When BeTi₂N₃ (space group P6₃mc, #186) is calculated with r2SCAN+rVV10, the magnetization M is 0.00 μB per atom.

When PbBi2CdO6 (space group R-3) is calculated with vdW-DF3-opt2, the magnetization M is 0.00 μB per atom.